compound & space group & functional & remark & transverse sound velocity vt of the polycrystalline aggregate [km/s] & θD from the mean sound velocity [K] \\
\hline
HfSi₂GeO₈ & P1̄ & SevenNet-0 (machine-learned potential) & - & 4.547 & 710.3 \\
ordered Sr₀.₇₅Ca₀.₂₅Si₂ & C222 & PET-OMAD-S (machine-learned potential) & - & 3.374 & 399.8 \\
Ca₃MgSe₄ & Pm3̄m & r²SCAN & - & 3.117 & 351.5 \\
ordered GaAs₀.₂₅P₀.₇₅ & P4̄3m & GFN1-xTB (tight binding) & - & 2.924 & 341.7 \\
Sc₂AlBiO₆ & R3 & GGA-PBEsol & - & 3.557 & 523.7 \\
ordered AlP₀.₂₅As₀.₇₅ & Pmm2 & GGA-PBEsol & - & 3.517 & 412.6 \\
ordered Mg₀.₂₅Zn₀.₇₅O & Pm3̄m & GGA-PBE & - & 3.558 & 548.1 \\
HfZrGe2O8 & I-4 & MACE-MPA-0 (machine-learned potential) & - & 3.591 & 542.5 \\
ordered MgTe₀.₂₅S₀.₇₅ & Pm3̄m & PET-OMAD-S (machine-learned potential) & - & 3.586 & 437.7 \\
SnGeSi₂O₈ & P1 & MACE-MPA-0 (machine-learned potential) & - & 2.809 & 355.9 \\
CsRbTeSe₄ & Cm & GGA-PBEsol & - & 1.382 & 142.8 \\
ThCo2Si2 & I4/mmm & GGA-PBEsol & - & 3.068 & 410.6 \\
Cd₂HgZnS₂Se₂ & Aem2 & Stillinger-Weber (force field) & - & 2.311 & 262.4 \\
Cs₄Si₂As₃P & Cm & MACE-MPA-0 (machine-learned potential) & - & 1.449 & 148.0 \\
Si₅C₃ & P4̄3m & PET-OMat-S (machine-learned potential) & - & 6.532 & 919.2 \\
Sc2AlGaO6 & R3 & SevenNet-0 (machine-learned potential) & - & 4.352 & 659.2 \\
La₄Al₃GaO₁₂ & R3̄ & MACE-MPA-0 (machine-learned potential) & - & 3.859 & 568.4 \\
Ca2MoWO8 & I-4 & PET-OMat-S+D3(BJ) (machine-learned potential) & - & 2.365 & 335.3 \\
MgNiCr2O8 & C2/m & MACE-MPA-0 (machine-learned potential) & - & 3.347 & 475.9 \\
Ga4ScAl3P8 & Fmm2 & PET-MAD-S 1.6 (machine-learned potential) & - & 3.314 & 398.9 \\
Al₄Ni₃Ag & R3̄m & GGA-PBE & - & 3.184 & 443.4 \\
Sr₃Zn₆As₂PSb₃ & P31m & PET-OMAD-S (machine-learned potential) & - & 1.932 & 224.4 \\
MgCdZn₂Si₂O₈ & C2 & MACE-MPA-0+D3(BJ) (machine-learned potential) & doubtful: it relaxed to a cell whose proportions differ from the given one's by over 8% & 2.638 & 387.5 \\
ordered Ba₀.₅Sr₀.₅ & Pm3̄m & GGA-PBEsol & - & 1.335 & 116.2 \\
Sc₄In₂Al₃GaN₁₀ & Cm & SevenNet-l3i5 (machine-learned potential) & - & 4.038 & 609.1 \\
V₂SnMoO₈ & Immm & PET-OMat-S (machine-learned potential) & - & 4.256 & 630.6 \\
GePbSi₂C₃Sn & Pm & MACE-MPA-0 (machine-learned potential) & - & 2.568 & 338.4 \\
Rh₃Co₇Ru₂ & P321 & SevenNet-0 (machine-learned potential) & - & 2.189 & 319.7 \\
ZrMoWN3 & Cmc21 & PET-MAD-S 1.6 (machine-learned potential) & - & 3.760 & 563.0 \\
Cs2SnBr5Cl & I4mm & GGA-PBEsol & - & 1.189 & 120.9 \\
Mg₄Sn₂SiGeN₈ & P1 & PET-OMat-S+D3(BJ) (machine-learned potential) & - & 3.895 & 556.6 \\
Pd6BiSb3Se4 & Cm & PET-OMAD-S (machine-learned potential) & - & 1.355 & 166.9 \\